Simulation summary

- ZrSiO4 (#141), vacancy–F complex (v_Zr–F_O), charge state -1: r2SCAN meta-GGA average partial charge from Bader analysis of 2 oxygen atoms 2.4 Å away from the defect center -1.44 e, O Bader charge averaged over 2 atoms of the type with the lower signed value among 2 types 2.5 Å from the defect center -1.45 e, Bader charge of one O atom 2.5 Å from the defect center (higher value of the 2 types at that distance) -0.79 e, QTAIM charge of a single Si atom 2.7 Å away from the defect centre 3.19 e, QTAIM charge of a single Si atom 2.9 Å away from the defect centre 3.19 e, QTAIM charge of a single Zr atom 3.0 Å away from the defect centre 2.75 e
- hydroxylated monoclinic HfO2(-111), with 2.3 terminal OH, 2.3 bridging OH and 2.3 H2O per nm², surface O atom (bonded to 3 Hf, and to Sn of the adsorbate; 1.6 Å below the adsorbate-free surface's top heavy atom) beside the adsorbed product of the step O-H* + Sn(NMe2)4 → O-Sn(NMe2)3* + HNMe2, coverage 0.76 per nm²: r2SCAN on r2SCAN+rVV10 geometries (remark: the product may have lower forms) Bader atomic charge q(O) in the electronic ground state -1.33 e, Q_Bader of O (final state, incl. core-hole charge) -0.82 e
- β-Ga2O3 (#12), Zr–Be complex (Zr_Ga–Be_Ga), defect charge 0, Ga sites with CN = 4 (host Ga–O 1.84–1.87 Å) and CN = 6 (host Ga–O 1.94–2.08 Å): r2SCAN meta-GGA QTAIM charge of a single O atom 1.0 Å away from the defect centre -1.37 e, QTAIM charge of a single O atom 1.9 Å away from the defect centre -1.40 e, average partial charge from Bader analysis of 2 oxygen atoms 2.5 Å away from the defect center -1.31 e, QTAIM charge of a single Ga atom 2.7 Å away from the defect centre 1.90 e, QTAIM charge of a single Ga atom 2.8 Å away from the defect centre 1.99 e, QTAIM charge of a single O atom 2.8 Å away from the defect centre -1.40 e
- HfZrO4 (#7), Ti–Ga complex (Ti_Hf–Ga_Hf), polar orthorhombic phase, Hf and Zr in alternate (001) planes, charge -1, atom: O with 1 Ti at 1.80 Å, 1 Zr at 2.19 Å and 1 Ga at 2.35 Å, 1.8 Å from the defect: r2SCAN meta-GGA ground-state q_Bader(O) -1.18 e, shift in the QTAIM atomic charge of O from its value in the defect-free crystal 0.15 e
- OH-terminated amorphous Ta2O5 (4.7 OH nm⁻²), surface O atom (bonded to 2 H and Ta; donating an H bond to O; 2.3 Å below the adsorbate-free surface's top heavy atom) beside the adsorbed product of the step O-H* + O-TaCl4* → (O)2TaCl3* + HCl (earlier: TaCl5 binds at O-H and loses Cl as HCl), adsorbate coverage of 0.79 per nm²: r2SCAN on r2SCAN+rVV10 geometries (remark: one small patch, and a learned potential made the glass; the surface is metastable, as it has a lower form; the product may have lower forms) Bader atomic charge q(O) in the electronic ground state -1.28 e, Q_Bader of O (final state, incl. core-hole charge) -0.80 e
- hydroxylated monoclinic ZrO2(-111) surface (4.5 bridging OH/nm²), surface O atom (bonded to H and Zr, and to Zr of the adsorbate; 0.2 Å above the adsorbate-free surface's top heavy atom) beside the adsorbed product of the step (O)2Zr(NEtMe)2* + H2O → (O)2Zr(NEtMe)(OH)* + HNEtMe (earlier: Zr(NEtMe)4 binds at O-H and loses NEtMe as HNEtMe, then the grafted group loses NEtMe as HNEtMe to another O-H), adsorbate coverage of 0.75 per nm²: r2SCAN on r2SCAN+rVV10 geometries (remark: the product may have lower forms) Bader atomic charge q(O) in the electronic ground state -1.35 e, Q_Bader of O (final state, incl. core-hole charge) -0.84 e
- α-cristobalite SiO2(101) surface with 4.9 single silanol groups per nm², O atom (in C6H18N3O3Zr; bonded to 2 O; accepting an H bond from O) of the adsorbed product of the step O-Zr(NMe2)3* + O3 → O-Zr(NMe2)2(NMeCH2-OOOH)* (earlier: Zr(NMe2)4 binds at O-H and loses NMe2 as HNMe2), adsorbate coverage of 0.61 per nm²: r2SCAN on r2SCAN+rVV10 geometries (remark: the product may have lower forms) Bader atomic charge q(O) in the electronic ground state -0.10 e
- cubic Sc2O3 (Ia-3), Zr on Sc's site next to interstitial H, charge 0, on the Sc site with 6 O at 2.08 to 2.16 Å, atom: O with 1 Zr at 2.07 Å and 3 Sc at 2.10 to 2.17 Å, 2.1 Å from the defect: r2SCAN meta-GGA ground-state q_Bader(O) -1.37 e, shift in the QTAIM atomic charge of O from its value in the defect-free crystal 0.01 e
- hydroxylated bixbyite In2O3(111), with 3.4 bridging OH per nm², surface O atom (bonded to 3 In, and to Zn of the adsorbate; 0.4 Å below the adsorbate-free surface's top heavy atom) beside the adsorbed product of the step O-ZnEt* + H2O → O-Zn(OH)* + C2H6 (earlier: ZnEt2 binds at O-H and loses Et as C2H6), coverage 0.56 per nm²: r2SCAN on r2SCAN+rVV10 geometries (remark: the product may have lower forms) Bader atomic charge q(O) in the electronic ground state -1.28 e, Q_Bader of O (final state, incl. core-hole charge) -0.81 e
- hydroxylated α-Al2O3(0001), with 5.1 terminal OH and 5.1 bridging OH per nm², surface O atom (bonded to 3 Al; 2.5 Å below the adsorbate-free surface's top heavy atom) beside intact adsorbed aniline, coverage 0.73 per nm²: r2SCAN on r2SCAN+rVV10 geometries (remark: at best metastable, as a reacted form is lower; a bond of the surface opens) Bader atomic charge q(O) in the electronic ground state -1.65 e, Q_Bader of O (final state, incl. core-hole charge) -0.93 e
- fluorinated bixbyite Y2O3(111) slab with 3.1 bridge-site F atoms per nm² of surface, O atom (in C5H7O2; bonded to C, and to 2 Y of the surface) of reacted acetylacetone (enol) (split into C5H7O2 (on Y) and H (on O)), adsorbate coverage of 0.52 per nm²: r2SCAN on r2SCAN+rVV10 geometries (remark: other products may be lower) Bader atomic charge q(O) in the electronic ground state -1.29 e, Q_Bader of O (final state, incl. core-hole charge) -0.77 e, screening electrons gained by the adsorbate with the core hole (Bader count, which overstates charge transfer) 0.14
- bare InP (110) substrate, O atom (bonded to H and C, and to In of the surface) of intact adsorbed iPrOH, adsorbate coverage of 0.68 per nm²: r2SCAN on r2SCAN+rVV10 geometries Bader atomic charge q(O) in the electronic ground state -1.21 e, Q_Bader of O (final state, incl. core-hole charge) -0.77 e, screening electrons gained by the adsorbate with the core hole (Bader count, which overstates charge transfer) 0.24